Crystal & Symmetry & Case & Method & Remark & Volume per atom [Å³ per atom] \\
\hline
LaAu$_{7}$O$_{12}$ & Im$\bar{3}$ & - & MACE-MPA-0 (machine-learned potential) & - & 13.0 \\
YIrGe$_{2}$ & Cmcm & - & HSE06 & - & 19.3 \\
Ta$_{5}$WCo$_{6}$ & Immm & - & r²SCAN & doubtful: a missing or small moment may come from starting with too little spin, or none & 13.8 \\
Ti$_{3}$MoCo$_{2}$Si$_{3}$ & Amm2 & (001)-plane biaxial strain: +1% & HSE06 & - & 13.5 \\